Si(100)-(2×1) with one OH and one H on each dimer, all OH on the same side of the dimer row, after replacing 1.7 OH per nm² by Cl, periodic surface cell, 1.18 nm² in area; r²SCAN+rVV10 (remark: this method missed its lab check on level shifts); highest occupied state of the slab's upper half relative to the vacuum level -5.53 eV; LUMO energy of the top half of the slab with respect to the vacuum level -4.17 eV